r²SCAN+rVV10 run on LiAlP2S6 (space group C2/c, no. 15) finished: P–S nearest-neighbor distance = 2.02 Å, Al–S nearest-neighbor distance = 2.41 Å, Li–S nearest-neighbor distance = 2.61 Å
r²SCAN run on Ba2Ir3O8 (space group C2/m, no. 12) finished: Ir–O nearest-neighbor distance = 1.99 Å, Ba–O nearest-neighbor distance = 2.54 Å
r²SCAN run on Rh3Tl2S2 (space group R-3m, no. 166) finished: Rh–S nearest-neighbor distance = 2.29 Å, Rh–Tl nearest-neighbor distance = 2.84 Å
r²SCAN run on RbAl(SO4)2 (aluminum rubidium sulfate) (space group P-3m1, no. 164) finished: S–O nearest-neighbor distance = 1.45 Å, Al–O nearest-neighbor distance = 1.87 Å, Rb–O nearest-neighbor distance = 3.03 Å